Task: estimate the r²SCAN result for PbCaAg2Cl6 (space group R3).
Answer: mass density 4.174 g/cm^3, mean nearest-neighbour (NN) spacing 2.711 angstrom, unit-cell edge length a 7.008 angstrom, c 18.96 angstrom and average nearest-neighbor distance around Ag (CN = 6) 2.785 angstrom

Q: What does MS0 give for Mg4STe3 (space group Pmm2)?
A: The ΔEf is -1.10 eV/atom.

Task: estimate the GW (G0W0 from r²SCAN) result for Ag2CaSiSTe3 (space group Cm).
Answer: calculated E_gap 2.15 eV

Task: estimate the PBEsol+U result for ordered Zn0.5Cd0.5O (space group P4/mmm) (+1.2% uniaxial strain along [001]).
Answer: DOS near EF (about ±0.2 eV) 0.105 states/eV per atom, E(ε) − E(0) 0.696 meV per atom and uniaxial stress (+ tensile, − compressive) 1.734 GPa